First-principles data

Formula  Symmetry  System  Functional  Remark  Result
ruthenium monoaluminide (RuAl)  Pm-3m  step edge parallel to [1-10] between (110) terraces, unreconstructed single-layer step, vicinal (4 4 -1) surface, terrace width 11.9 Å, most stable edge termination in PBEsol at mid-range chemical potentials, lowest-coordinated atom 7-fold Al, excess of 0.5 Al atoms per period relative to bulk plus terraces  r²SCAN+rVV10 on rescaled PBEsol geometries  such dipoles came out smaller than the few measured ones  dipole moment per step-edge period μ_step (positive for a work function decrease) 0.080 D
La + Hg system (two neutral atoms in free space)  -  lab energies for La on stationary Hg, classical scattering off the repulsive wall of the lowest electronic state found  scalar-relativistic r²SCAN  not checked against measurements  nuclear stopping cross section at 169 eV 489 eV Å²; nuclear stopping cross section at 508 eV 961 eV Å²; nuclear stopping cross section at 1692 eV 1890 eV Å²; nuclear stopping cross section at 5077 eV 3200 eV Å²